crystal, symmetry, case, method, remark, mean nearest-neighbour (NN) spacing [Å], film thickness (nucleus to nucleus) [Å], minimum distance between any two atoms [Å]
Cr₂Al₃, P4₁32, "(001) surface plane, 9.7 Å thin film", PBEsol, doubtful, 2.493, 9.108, 2.239
Cu₂ZrF₈, I422, "(101) surface plane, 14.1 Å thin film", HSE06, -, 1.893, 13.16, 1.825
TiTa₂Ru₄Al, P4/mmm, "(110) surface plane, 6.6 Å thin film", r2SCAN, -, 2.603, 4.706, 2.540
MgZnO₂, Pmmn, "(100) surface plane, 6.0 Å thin film", PBEsol, -, 1.963, 4.663, 1.930
PdPtSb₂, P3̄m1, "(101̄0) surface plane, 14.3 Å thin film", r2SCAN, -, 2.683, 12.81, 2.663
KO₃Br, R3m, "(112̄0) surface plane, 5.9 Å thin film", r2SCAN, -, 1.880, 4.920, 1.662
RuAsTe, P2₁/c, "(001) surface plane, 14.7 Å thin film", r2SCAN, -, 2.474, 13.23, 2.336
AgIBr₂, C2/m, "(100) surface plane, 7.4 Å thin film", r2SCAN, -, 2.737, 6.198, 2.707